[PBEsol, quasi-harmonic to first order] Ba2 Bi3 [Immm]: αL (directional mean, 300 K, PBEsol) = 18.6 ppm/°C, average Grüneisen parameter at 300 K (PBEsol) = 1.81, isochoric thermal pressure coefficient at 300 K calculated with the PBEsol functional = 2.00 MPa/K
[PBEsol, quasi-harmonic to first order] B1 Si3 Zr5 [P63/mcm]: αL (directional mean, 300 K, PBEsol) = 6.7 ppm/°C, average linear thermal expansion coefficient from 300 to 1000 K calculated with PBEsol = 7.3 ppm/°C, average Grüneisen parameter at 300 K (PBEsol) = 1.34, isochoric thermal pressure coefficient at 300 K calculated with the PBEsol functional = 2.92 MPa/K
[PBEsol, quasi-harmonic to first order] Al2 B1 C1 [R-3m]: αL (directional mean, 300 K, PBEsol) = 12.7 ppm/°C, average Grüneisen parameter at 300 K (PBEsol) = 2.16, αa at 300 K (PBEsol) = 21.2 ppm/°C, CTE along b at 300 K (PBEsol) = 21.2 ppm/°C, CTE ∥ c at 300 K (PBEsol) = -4.3 ppm/°C
[PBEsol, quasi-harmonic to first order] Zr2B2C [R-3m]: αL (directional mean, 300 K, PBEsol) = 5.1 ppm/°C, average linear thermal expansion coefficient from 300 to 1000 K calculated with PBEsol = 6.5 ppm/°C, average Grüneisen parameter at 300 K (PBEsol) = 1.39, isochoric thermal pressure coefficient at 300 K calculated with the PBEsol functional = 3.57 MPa/K
[PBEsol, quasi-harmonic to first order] Dy1 N2 Ta1 [P63/mmc]: αL (directional mean, 300 K, PBEsol) = 5.2 ppm/°C, average linear thermal expansion coefficient from 300 to 1000 K calculated with PBEsol = 6.3 ppm/°C, average Grüneisen parameter at 300 K (PBEsol) = 1.54
[PBEsol, quasi-harmonic to first order] ZnGaAl2Sb4 [I-42m]: αL (directional mean, 300 K, PBEsol) = 5.2 ppm/°C, average linear thermal expansion coefficient from 300 to 1000 K calculated with PBEsol = 5.9 ppm/°C, average Grüneisen parameter at 300 K (PBEsol) = 0.57, isochoric thermal pressure coefficient at 300 K calculated with the PBEsol functional = 0.79 MPa/K
[PBEsol, quasi-harmonic to first order] Al3 B4 V1 [R-3m]: αL (directional mean, 300 K, PBEsol) = 11.7 ppm/°C, average linear thermal expansion coefficient from 300 to 1000 K calculated with PBEsol = 14.0 ppm/°C, average Grüneisen parameter at 300 K (PBEsol) = 1.83
[PBEsol, quasi-harmonic to first order] Ga3Si5P2 [R-3m]: αL (directional mean, 300 K, PBEsol) = 2.2 ppm/°C, average linear thermal expansion coefficient from 300 to 1000 K calculated with PBEsol = 3.1 ppm/°C, average Grüneisen parameter at 300 K (PBEsol) = 0.31, isochoric thermal pressure coefficient at 300 K calculated with the PBEsol functional = 0.54 MPa/K
[PBEsol, quasi-harmonic to first order] P1 Sb1 Th1 Y1 [R3m]: αL (directional mean, 300 K, PBEsol) = 8.2 ppm/°C, average linear thermal expansion coefficient from 300 to 1000 K calculated with PBEsol = 8.7 ppm/°C, average Grüneisen parameter at 300 K (PBEsol) = 1.44
[PBEsol, quasi-harmonic to first order] Ir3Zn2Ge [P-3m1]: αL (directional mean, 300 K, PBEsol) = 9.9 ppm/°C, average linear thermal expansion coefficient from 300 to 1000 K calculated with PBEsol = 10.3 ppm/°C, average Grüneisen parameter at 300 K (PBEsol) = 2.47, isochoric thermal pressure coefficient at 300 K calculated with the PBEsol functional = 7.21 MPa/K
[PBEsol, quasi-harmonic to first order] rock-salt scandium monoantimonide [Fm-3m]: αL (directional mean, 300 K, PBEsol) = 10.7 ppm/°C, average linear thermal expansion coefficient from 300 to 1000 K calculated with PBEsol = 11.2 ppm/°C, average Grüneisen parameter at 300 K (PBEsol) = 1.41
[PBEsol, quasi-harmonic to first order] Al7 Ga2 [Cmmm]: αL (directional mean, 300 K, PBEsol) = 23.2 ppm/°C, average Grüneisen parameter at 300 K (PBEsol) = 2.16, isochoric thermal pressure coefficient at 300 K calculated with the PBEsol functional = 5.05 MPa/K
[PBEsol, quasi-harmonic to first order] Pb1 Sb1 Tl2 [P4/nmm]: αL (directional mean, 300 K, PBEsol) = 32.4 ppm/°C, average Grüneisen parameter at 300 K (PBEsol) = 2.63, isochoric thermal pressure coefficient at 300 K calculated with the PBEsol functional = 3.77 MPa/K
[PBEsol, quasi-harmonic to first order] C1 Hf5 Si3 [P63/mcm]: αL (directional mean, 300 K, PBEsol) = 7.5 ppm/°C, average linear thermal expansion coefficient from 300 to 1000 K calculated with PBEsol = 8.2 ppm/°C, average Grüneisen parameter at 300 K (PBEsol) = 1.56, isochoric thermal pressure coefficient at 300 K calculated with the PBEsol functional = 3.57 MPa/K
[PBEsol, quasi-harmonic to first order] titanium tin carbide MAX phase: αL (directional mean, 300 K, PBEsol) = 7.9 ppm/°C, average linear thermal expansion coefficient from 300 to 1000 K calculated with PBEsol = 9.0 ppm/°C, average Grüneisen parameter at 300 K (PBEsol) = 1.45, isochoric thermal pressure coefficient at 300 K calculated with the PBEsol functional = 3.38 MPa/K; vs experiment: linear thermal expansion coefficient 10 10⁻⁶/K (211 MAX phase, polycrystal, dilatometry)
[PBEsol, quasi-harmonic to first order] Zr8MoTc [P4/m]: αL (directional mean, 300 K, PBEsol) = 7.0 ppm/°C, average linear thermal expansion coefficient from 300 to 1000 K calculated with PBEsol = 7.4 ppm/°C, average Grüneisen parameter at 300 K (PBEsol) = 1.13
[PBEsol, quasi-harmonic to first order] Hg1 Pb1 Tl1 Y1 [P42/mmc]: αL (directional mean, 300 K, PBEsol) = 20.3 ppm/°C, average Grüneisen parameter at 300 K (PBEsol) = 2.23, isochoric thermal pressure coefficient at 300 K calculated with the PBEsol functional = 3.66 MPa/K
[PBEsol, quasi-harmonic to first order] Al1 Nb1 Ti2 [Fm-3m]: αL (directional mean, 300 K, PBEsol) = 8.1 ppm/°C, average linear thermal expansion coefficient from 300 to 1000 K calculated with PBEsol = 8.8 ppm/°C, average Grüneisen parameter at 300 K (PBEsol) = 1.39
[PBEsol, quasi-harmonic to first order] Sc1 Zr1 [Pmmn]: αL (directional mean, 300 K, PBEsol) = 6.7 ppm/°C, average linear thermal expansion coefficient from 300 to 1000 K calculated with PBEsol = 7.1 ppm/°C, average Grüneisen parameter at 300 K (PBEsol) = 0.86
[PBEsol, quasi-harmonic to first order] H1 Li1 Pd1 [P4/mmm]: αL (directional mean, 300 K, PBEsol) = 21.4 ppm/°C, average Grüneisen parameter at 300 K (PBEsol) = 1.53, isochoric thermal pressure coefficient at 300 K calculated with the PBEsol functional = 4.60 MPa/K
[PBEsol, quasi-harmonic to first order] Ag1 Zn7 [Fm-3m]: αL (directional mean, 300 K, PBEsol) = 27.2 ppm/°C, average Grüneisen parameter at 300 K (PBEsol) = 2.61
[PBEsol, quasi-harmonic to first order] Zr3Nb6Ge2C7 [R-3m]: αL (directional mean, 300 K, PBEsol) = 6.4 ppm/°C, average linear thermal expansion coefficient from 300 to 1000 K calculated with PBEsol = 7.3 ppm/°C, average Grüneisen parameter at 300 K (PBEsol) = 1.72, isochoric thermal pressure coefficient at 300 K calculated with the PBEsol functional = 4.35 MPa/K, αa at 300 K (PBEsol) = 3.6 ppm/°C, CTE along b at 300 K (PBEsol) = 3.6 ppm/°C
[PBEsol, quasi-harmonic to first order] Er1 Mg2 Sr1 [P4/mmm]: αL (directional mean, 300 K, PBEsol) = 17.9 ppm/°C, average linear thermal expansion coefficient from 300 to 1000 K calculated with PBEsol = 18.4 ppm/°C, average Grüneisen parameter at 300 K (PBEsol) = 1.17, isochoric thermal pressure coefficient at 300 K calculated with the PBEsol functional = 1.60 MPa/K
[PBEsol, quasi-harmonic to first order] hexagonal magnesium diboride: αL (directional mean, 300 K, PBEsol) = 8.6 ppm/°C, average linear thermal expansion coefficient from 300 to 1000 K calculated with PBEsol = 11.3 ppm/°C, average Grüneisen parameter at 300 K (PBEsol) = 1.28, isochoric thermal pressure coefficient at 300 K calculated with the PBEsol functional = 3.65 MPa/K; vs experiment: linear thermal expansion coefficient 8.3 10⁻⁶/K (298 K, approximate value)